hexagonal close-packed Al, substitutional Cu (Cu(Al)), 1-in-36 replacement | r2SCAN-L (remark: doubtful) | DOS near EF (about ±0.4 eV): 0.377 states/eV per atom
rhombohedral Cd4RbP2As (R-3m), neutral P vacancy (V(P)), 32-site supercell | GGA-PBEsol (remark: doubtful) | net μ_spin per cell: 0.332 μB | maximum atom-resolved spin moment: 0.013 μB
monoclinic Bi3AsSe3 (P21/m) | HSE | calculated band gap: 0.9 eV
BaZnGe3 (I4mm) | GGA-PBEsol | DOS near EF (about ±0.2 eV): 0.316 states/eV per atom
scheelite VLuO4(101) surface, film 4.5 angstroms in thickness | r²SCAN | electron affinity (EA): 3.5 eV
rhombohedral AlSc2YO6 (R3), substitutional In on the Al site (In(Al)), 1-in-4 replacement | r²SCAN | cell length a: 5.347 Å | unit cell dimension c: 14.26 Å | mean dopant–neighbour distance over the 6 closest atoms: 2.169 Å | ΔV/V (per-atom volumes): 2.390 %
Au2AgZn (R-3m), (11-20) surface, 5.8 Å film | r²SCAN | work function: 4.5 eV
Y2Ir4Ge3Si (P-4m2), neutral Ir vacancy (site 3 of 3), 30-atom cell | HSE12s | DOS near EF (about ±0.4 eV): 0.337 states/eV per atom
monoclinic BiCaO3(010) surface (P21/c), film 6.0 angstroms in thickness | GGA-PBEsol | electron affinity (EA): 4.4 eV
tetragonal Co5Rh4(110) surface (I4/mmm), film 10.8 angstroms in thickness | HISS (remark: doubtful) | work function: 4.4 eV
trigonal MnSeF (P3m1) | rVV10 | incompressibility: 37 GPa
tetragonal Mn2NbHf (P4/mmm), substitutional W on the Nb site (W(Nb)), 1-in-8 replacement | r2SCAN+rVV10 (remark: doubtful: it includes the strain energy of another functional's geometry) | ΔE_sub: 0.1 eV
In3SbTe2 (P-3m1), (10-10) surface, 3.7 Å film | r²SCAN | mean nearest-neighbour (NN) spacing: 2.940 Å | film thickness (nucleus to nucleus): 3.371 Å | closest atom–atom distance: 2.931 Å
tetragonal Zn4Rh5Si (P4/mmm) | SevenNet-0 (machine-learned potential) (remark: without LO-TO splitting) | ω_max(Γ): 289 cm⁻¹
monoclinic W3SeS4Te (Cm) | PET-OMat-S+D3(BJ) (machine-learned potential) | formation enthalpy: -0.7 eV atom⁻¹
tetragonal Pt3Al (P4/mbm), Bi substituting for Al, 1 in 8 | rev-vdW-DF2 (remark: doubtful: it includes the strain energy of another functional's geometry) | ΔE_sub: 3.0 eV
monoclinic AgPdO2(100) surface (C2/m), film 11.5 angstroms in thickness | MS0 | electron affinity (EA): 3.9 eV
orthorhombic PtNp(010) surface (Cmcm), film 5.1 angstroms in thickness | rMS-RPBEl | total magnetic moment per atom: 2.0 Bohr magnetons per atom
tetragonal Ga4Rh5Fe (P4/mmm) | GGA-PBEsol | volume: 13 Å³/atom
TaMo3Se7Te (P3m1), neutral Te-on-Mo antisite (site 2 of 3), 36-atom cell | r2SCAN+SOC | DOS near EF (about ±0.4 eV): 0.289 states/eV per atom
monoclinic ordered Hf0.5Ti0.5NiSi0.75Ge0.25 (Cm) | GGA-PBEsol | volume: 15 Å³/atom
monoclinic ZnNa2PH(100) surface (P21/m), film 17.9 angstroms in thickness | HSE | surface energy: 0.3 J/m²
Sc4RuZnGa2 (R-3m), (10-10) surface, 6.7 Å film | r2SCAN+SOC | calculated band gap: 0.0 eV
orthorhombic Ga6Co5Mn(001) surface (Immm), film 12.0 angstroms in thickness | r2SCAN+rVV10 | work function: 4.7 eV
monoclinic Ni5Ge (C2/m) | r²SCAN | total magnetic moment per atom: 0.3 Bohr magnetons per atom
InCdTiCl6 (P312), (11-20) surface, 13.2 Å film | r²SCAN | total magnetic moment per atom: 0.1 Bohr magnetons per atom
tetragonal HfGeS(100) surface (P4/nmm), film 7.2 angstroms in thickness | PET-OMAD-S (machine-learned potential) | surface energy: 1.3 J/m²
tetragonal W3Si4(100) surface (I4/mmm), film 7.9 angstroms in thickness | r2SCAN+SOC | surface energy: 3.0 J/m²
cubic ordered Sr0.25Ca0.75O (Pm-3m), substitutional Ag on the Sr site (Ag(Sr)), 1-in-4 replacement | AM05 | net μ_spin per cell: 1 μB | maximum atom-resolved spin moment: 0.339 μB
monoclinic WBaN3 (C2/m) | DFT-LDA | calculated largest Eg near the Fermi energy: 1.105 eV | calculated ε(lowest unoccupied) − ε(highest occupied): 1.105 eV
monoclinic Ga2Ni4La2Ca (C2/m), substitutional Cu on the Ni site (Cu(Ni)) (4-fold site), 1-in-12 replacement | r2SCAN+rVV10 | DOS near EF (about ±0.4 eV): 0.611 states/eV per atom
orthorhombic Al2Pd (Pnma), substitutional Ga on the Al site (Ga(Al)) (10-fold site), 1-in-16 replacement | rev-vdW-DF2 | DOS near EF (about ±0.4 eV): 0.220 states/eV per atom